compound; symmetry; system; method; remark; mean Fermi velocity vF [×10⁵ m/s]
YNiAl4; Cmcm; r2SCAN structure, axes a < c < b; LAK; -; 6.63
orthorhombic GaRhY; No. 62; structure optimized with r2SCAN, axes chosen so that c > a > b; LAK; -; 4.57
cubic copper disulfide (CuS2); No. 205; structure optimized with r2SCAN; LAK; -; 4.95
Ti2Ni-type RhHf2; -; structure optimized with r2SCAN; r²SCAN + SOC; -; 2.05
tetragonal Sn2Sc; No. 141; structure optimized with r2SCAN; DFT-HSE06; -; 7.31
MnP-type RhSb; -; structure optimized with r2SCAN, axes chosen so that c > a > b; DFT-HSE06; -; 6.69
cubic La4Sb3; No. 220; structure optimized with r2SCAN; LAK; without dispersion, so weakly bound layers or chains may lie too far apart; 2.34
tetragonal yttrium tetraboride (YB4); No. 127; structure optimized with r2SCAN; DFT-r2SCAN; -; 7.03
SrCu2Sb2; P4/nmm; r2SCAN structure; r²SCAN + SOC; -; 8.29
B2 RhAl; Pm-3m; r2SCAN structure; DFT-HSE06; -; 9.98
cubic In3La; No. 221; structure optimized with r2SCAN; r²SCAN + SOC; -; 8.48
orthorhombic CdPt2Sr2; No. 71; structure optimized with r2SCAN, axes chosen so that c > b > a; r²SCAN + SOC; -; 6.56
orthorhombic PtCaGe; No. 62; structure optimized with r2SCAN, axes chosen so that c > a > b; LAK; -; 6.08
cubic Pt4Na3Ge4; No. 217; structure optimized with r2SCAN; DFT-HSE06; -; 7.08
tetragonal Pd2BaAs2; No. 139; structure optimized with r2SCAN; LAK; -; 6.67
orthorhombic RuTiGe; No. 46; geometry optimized at the r²SCAN level, axis convention c < a < b; LAK; -; 2.61
CsCl-type LiHg; Pm-3m; r2SCAN structure; DFT-HSE06; -; 14.2
rhombohedral germanium triphosphide (GeP3); No. 166; structure optimized with r2SCAN; DFT-PBEsol; -; 8.17
tetragonal LaB2C2; No. 127; structure optimized with r2SCAN; DFT-PBEsol; -; 7.37
orthorhombic In2RhLa; No. 63; at the r2SCAN equilibrium geometry, lattice constants ordered a < c < b; DFT-r2SCAN; -; 5.73
L12 SnNi3; -; structure optimized with r2SCAN; r²SCAN + SOC; -; 1.80
L12 LuAl3; -; structure optimized with r2SCAN; LAK; -; 10.8
orthorhombic MoZrGe; No. 62; structure optimized with r2SCAN, axes chosen so that c > a > b; DFT-r2SCAN; -; 4.16
LaRu4B4; P42/n; r2SCAN structure; DFT-PBEsol; -; 1.84